Computed values

AcRuCoO6 in #162
functional: PBEsol
remark: doubtful
total energy with respect to the P312-ordered phase: 38.85 meV per atom

YZrSbO6 in #163
functional: HSE12
remark: doubtful: it includes the strain energy of another functional's geometry
total energy with respect to the P312-ordered phase: -3.080 meV per atom

MnPdPtO6 in #162
functional: HSE06
remark: not the ground state; doubtful: it includes the strain energy of another functional's geometry
total energy with respect to the P312-ordered phase: 6.258 meV per atom

CuPdAu7 in #163
functional: TM
remark: doubtful: it includes the strain energy of another functional's geometry
total energy with respect to the P312-ordered phase: 2.308 meV per atom

LaPtSbO6 in #163
functional: r2SCAN+rVV10
remark: doubtful: it includes the strain energy of another functional's geometry
total energy with respect to the P312-ordered phase: -0.123 meV per atom

AcMnTeO6 in #162
functional: PBEsol+SOC
remark: not the ground state; doubtful: it includes the strain energy of another functional's geometry
total energy with respect to the P312-ordered phase: 104.0 meV per atom

CsGeBiI6 in #162
functional: HSE06
total energy with respect to the P312-ordered phase: 55.61 meV per atom

LaSnSbO6 in P-31c
functional: TM
total energy with respect to the P312-ordered phase: -0.484 meV per atom

HfZrMoS6 in #162
functional: TPSS
remark: doubtful: it includes the strain energy of another functional's geometry
total energy with respect to the P312-ordered phase: -21.19 meV per atom

SrRuFeO6 in P-31m
functional: HSE06
remark: not the ground state; doubtful: it includes the strain energy of another functional's geometry
total energy with respect to the P312-ordered phase: 107.0 meV per atom

CsCaBiBr6 in #162
functional: r2SCAN+rVV10
remark: doubtful: it includes the strain energy of another functional's geometry
total energy with respect to the P312-ordered phase: 66.74 meV per atom

SrCuO6I in #163
functional: mBEEF
remark: doubtful: it includes the strain energy of another functional's geometry
total energy with respect to the P312-ordered phase: -1.039 meV per atom

NaLiCuF6 in #163
functional: N12
remark: doubtful: it includes the strain energy of another functional's geometry
total energy with respect to the P312-ordered phase: -1.004 meV per atom

CaTiSeO6 in P-31c
functional: PBEsol
total energy with respect to the P312-ordered phase: -2.887 meV per atom